Q: What does PBEsol give for trigonal Cu9Au2Al [P-3m1]?
A: The B0 is 164 GPa.

Q: What does mBEEF give for rhombohedral RbCsS [R-3m]?
A: The calculated band-gap energy is 2.51 eV.

Task: estimate the r2SCAN result for rhombohedral LaNa2RbI6 [R3].
Answer: volume per atom 44.7 Å³/atom

Q: What does r2SCAN give for cubic Zn3MgTe4 [P-43m]?
A: The lowest q = 0 optical phonon frequency ν_opt (minus sign if imaginary) is 55.77 1/cm, the average ε∞ is 7.030, the zero-frequency electronic refractive index (directional average) is 2.651 and the ne − no is 0.000.

Q: What does PBEsol give for monoclinic In2ScAlN4 [P2/m]?
A: The direction-averaged hole mass mh (harmonic mean) is 0.449 m_e, the polycrystalline shear modulus in the Voigt-Reuss-Hill approximation is 117.7 GPa, the polycrystalline Young's modulus (Hill) is 295.9 GPa, the νH is 0.257 and the longitudinal sound speed in the polycrystalline material is 7.372 km s⁻¹.

Q: What does rev-vdW-DF2 give for orthorhombic TiMo2Si3 [Amm2] (uniaxially strained by +1.5% along [010], zero transverse strain)?
A: The density of states within about 0.2 eV of the Fermi energy is 0.173 states/eV per atom, the energy relative to the unstrained structure is 3.380 meV per atom and the axial stress under uniaxial loading (tensile positive) is 4.995 GPa.

Q: What does PET-MAD-S 1.6 (machine-learned potential) give for trigonal ScYRb2S4 [P-3m1]?
A: The lowest q = 0 optical phonon frequency ν_opt (minus sign if imaginary) is 49.69 1/cm.

Task: estimate the PBEsol result for orthorhombic CdBe2Se2Te [Cmc21].
Answer: direction-averaged hole mass mh (harmonic mean) 0.311 m_e, polycrystalline shear modulus in the Voigt-Reuss-Hill approximation 30.96 GPa, polycrystalline Young's modulus (Hill) 79.83 GPa, νH 0.289 and longitudinal sound speed in the polycrystalline material 4.419 km s⁻¹